Calculated properties

Within r2SCAN meta-GGA, Mg2O2F5 (space group Cmmm) is found to have a mean electron effective mass of 7.40 m_e.
V4O5F7 (space group P1) was studied in r²SCAN+U shifted to the HSE06 gap, where its refractive index at long wavelengths equals 1.97, its electronic permittivity equals 3.86, its refractive index at 589 nm equals 2.06, its birefringence at long wavelengths equals 0.234, its birefringence at 589 nm equals 0.256 and its Abbe number equals 12.